{"formula": "TiPtSSe3", "sg": "Pm", "case": "+1.5% biaxial strain in the (100) plane, other dimensions held", "xc": "rVV10", "frequency of the lowest Γ-point optical mode (negative values denote imaginary frequencies) [cm-1]": 80.37}
{"formula": "Sc₂GeTe", "sg": "R3m", "xc": "PET-OMat-S (machine-learned potential)", "frequency of the lowest Γ-point optical mode (negative values denote imaginary frequencies) [cm-1]": 105.0}
{"formula": "Mn₅Hg₂S₆Se", "sg": "Imm2", "xc": "PET-OMat-S (machine-learned potential)", "remark": "not the ground state", "frequency of the lowest Γ-point optical mode (negative values denote imaginary frequencies) [cm-1]": 17.88}
{"formula": "Sc₂FeCuCo₄C₂", "sg": "I4/mmm", "case": "at 8 GPa", "xc": "DFT-HSE06", "frequency of the lowest Γ-point optical mode (negative values denote imaginary frequencies) [cm-1]": 88.49}
{"formula": "tetragonal YC2", "sg": "I4/mmm", "case": "-2% uniaxial strain along [110]", "xc": "DFT-r2SCAN", "frequency of the lowest Γ-point optical mode (negative values denote imaginary frequencies) [cm-1]": 316.9}
{"formula": "Ga₄Al₃N₇", "sg": "R3m", "xc": "DFT-r2SCAN", "frequency of the lowest Γ-point optical mode (negative values denote imaginary frequencies) [cm-1]": 75.89, "average κL at 300 K [W/m·K]": 116.2, "lattice thermal conductivity κ⊥ (normal to c) at 300 K [W/m·K]": 143.0, "c-axis phonon thermal conductivity κph at T = 300 K [W/m·K]": 62.66, "average lattice thermal conductivity of the isotopically pure crystal at 300 K [W/m·K]": 129.9}
{"formula": "ordered CaSe₀.₂₅Te₀.₇₅", "sg": "Cmmm", "case": "+3% uniaxial strain along [010], other dimensions held", "xc": "DFT-r2SCAN", "frequency of the lowest Γ-point optical mode (negative values denote imaginary frequencies) [cm-1]": 63.24, "⟨ε∞⟩": 5.645, "directionally averaged long-wavelength refractive index": 2.376}
{"formula": "MgLaCu₂", "sg": "Fm-3m", "xc": "DFT-HSE06", "frequency of the lowest Γ-point optical mode (negative values denote imaginary frequencies) [cm-1]": 54.00}